First-principles data

[DFT (r2SCAN)] tetragonal tantalum cobalt aluminum antimonide (Ta2Co2AlSb) in I-42d, (001) face, terminated by a half layer of Co over Ta2AlSb: tensile surface stress averaged over directions = 2.3 N/m
[DFT (r2SCAN)] double perovskite Ba2LuIrO6, (111) face, terminated by Lu over BaO3: work function = 2.5 eV
[DFT (r2SCAN)] CaIrIn2Ga2 in Pmma, (001) surface, ending in Ca over 2 In: work function = 3.5 eV
[DFT (r2SCAN)] orthorhombic sodium fluoroborate, (100) face, terminated by F over NaBF2, from the bulk band edges: electron affinity = 1.1 eV
[DFT (r2SCAN)] TaNiRuIr in Pmmm, neutral Ru vacancy, Ru-rich: formation energy = 2.0 eV
[hybrid DFT (HSE06)] monoclinic hafnia, lanthanum on the hafnium site neighboring sulfur on the oxygen site (La_Hf–S_O) (remark: the host may rearrange around La_Hf–S_O(+7); La_Hf–S_O(+7) may not be converged; a level of La_Hf–S_O may be missing): net spin moment (charge +7) = 0 μB
[DFT (r2SCAN)] MnP-type platinum monogermanide in Pnma, (101) face, terminated by Ge over Ge and 2 Pt: work function = 5.0 eV
[r2SCAN with HSE06 band edges] orthorhombic Y3O4Br in Cmcm, native yttrium interstitial (Y_i): unpaired electrons (charge +3) = 0.00, unpaired electrons (charge +2) = 1, unpaired electrons (charge +1) = 2, unpaired electrons (charge 0) = 1
[r2SCAN+rVV10 with HSE06 band edges] triclinic sodium phosphide (NaP15) in P-1, interstitial hydrogen (H_i), at the allowed chemical potentials that minimize its formation energy: formation energy with Fermi level in mid gap = 0.94 eV
[hybrid DFT (HSE06)] antifluorite Na2Se in Fm-3m, Mg on Na's site: transition level above valence band (+1/0) = 2.96 eV, transition level below conduction band (+1/0) = 0.09 eV
[DFT (r2SCAN)] rhombohedral Gd2CCl in R-3m, (10-14) face, terminated by Gd over CCl: tensile surface stress averaged over directions = 1.3 N/m
[r2SCAN+rVV10 with HSE06 band edges] triclinic potassium gold tin sulfide (K2Au2SnS4) in P-1, missing potassium atom (v_K), most favourable growth environment for this defect, position 2i, (x, y, z) = (0.03, 0.26, 0.08) (remark: further charges may be stable): formation energy with Fermi level in mid gap = 0.55 eV
[hybrid DFT (HSE06)] BN in F-43m, S on N's site next to a vacancy of B (remark: shallow levels aren't counted): highest stable charge = 1 e, lowest stable charge = -2 e
[hybrid DFT (HSE06)] monoclinic zirconium dioxide, titanium on the zirconium site (Ti_Zr) (remark: shallow levels aren't counted): lowest stable charge = -2 e
[DFT (r2SCAN)] MgCu2-type SrAl2 in Fd-3m, (100) face, terminated by a half layer of Sr over 2 Al: outer atoms move out from slab middle (Sr) = 0.07 Å
[DFT (r2SCAN)] orthorhombic Pr-Ni-In compound Pr11Ni4In9 in Cmmm, (010) face, terminated by 2 In over 2 Pr: work function = 3.9 eV
[r2SCAN with HSE06 band edges] rhombohedral Ba2Mg(BO3)2 in R-3m, fluorine on the oxygen site (F_O), at the allowed chemical potentials that minimize its formation energy: formation energy with Fermi level at valence band top (charge +1) = -2.13 eV, formation energy with Fermi level at valence band top (charge 0) = 2.55 eV, formation energy with Fermi level at valence band top (charge -1) = 6.17 eV
[DD-RSH-CAM] monoclinic SiSeS in C2/m, aluminum on the silicon site (Al_Si) (remark: further charges may be stable): transition level above valence band (0/-1) = 1.01 eV, transition level below conduction band (0/-1) = 2.98 eV
[r2SCAN with HSE06 band edges] orthorhombic magnesium silicon nitride, carbon on the nitrogen site (C_N), 4a position with (x, y, z) = (0.11, 0.16, 0.42): unpaired electrons (charge +1) = 2, unpaired electrons (charge 0) = 1, unpaired electrons (charge -1) = 0.00
[hybrid DFT (HSE06)] quartz (silicon dioxide) in P3221, interstitial fluorine (F_i) (remark: F_i(+1) can rearrange into a lower defect; F_i can rearrange into a lower defect): transition level above valence band (+1/0) = 0.88 eV, transition level below conduction band (+1/0) = 6.90 eV
[DFT (r2SCAN)] defect chalcopyrite HgAl2Se4, self-trapped electron (remark: no self-trapped carrier was found): trapping energy = 0.00 eV
[r2SCAN+rVV10] rhombohedral zirconium telluride (Zr2Te3) in R-3, (2-1-13) face, terminated by Zr over 2 Te and, on the other side, terminated by 2 Te over Zr3Te2: mean surface energy = 0.67 J/m², mean tensile surface stress averaged over directions = 0.2 N/m
[hybrid DFT (HSE06)] tetragonal calcium copper oxide (CaCu2O4) in I41/a, (110) face, terminated by a half layer of Ca over O, from the bulk band edges: electron affinity = 4.6 eV
[hybrid DFT (HSE06)] wurtzite GaN in P63mc, Cd on Ga's site next to Si on Ga's site (remark: shallow levels aren't counted): highest stable charge = 1 e, lowest stable charge = 0 e
[DFT (r2SCAN)] La2O3 in P-3m1, Sb migration by the interstitial mechanism, hexagonal, charge -1: migration barrier (within the (0 0 1) plane) = 0.23 eV, upper bound on the migration barrier (in all three dimensions) = 1.57 eV
[DFT (r2SCAN)] orthorhombic scandium cobalt silicide (Sc3Co2Si3) in Cmcm, (010) face, terminated by 2 Sc over 2 Si: surface energy = 1.4 J/m2
[r2SCAN with HSE06 band edges] monoclinic AgGeSiP3 in Cm, phosphorus-on-silicon antisite (P_Si): transition level above valence band (0/-1) = 0.11 eV, transition level below conduction band (0/-1) = 0.20 eV
[DFT (r2SCAN)] double perovskite La2ZnIrO6, (11-3) face, terminated by O over 3 O: calculated gap at face = 0.17 eV
[r2SCAN+rVV10] Sn0.619Pt0.381Se2 in P-3m1, random alloy: mean nearest neighbour distances (Sn–Se) = 2.70 Å, mean nearest neighbour distances (Pt–Se) = 2.52 Å
[DFT (r2SCAN)] LaAg2In in Fm-3m, (100) surface, ending in 2 Ag over LaIn and, on the other side, ending in LaIn over 2 Ag: mean surface energy = 1.05 J/m², mean tensile surface stress averaged over directions = 1.3 N/m
[DFT (r2SCAN)] tetragonal uranium oxyselenide in P4/nmm, (001) face, terminated by Se over U: tensile surface stress averaged over directions = 3.1 N/m
[DFT (r2SCAN)] tetragonal strontium iridium arsenide (SrIr2As2) in I4/mmm, (101) face, terminated by As over Ir: work function = 4.0 eV